Computed values

Crystal & Space group & System & Method & Mean nearest-neighbour distance [Å] & Film thickness (nucleus to nucleus) [Å] & Shortest interatomic distance [Å] \\
\hline
cubic Cs3AlF6 & Fm-3m & (110) surface, 6.5 Å film & r2SCAN & 2.135 & 4.911 & 1.784 \\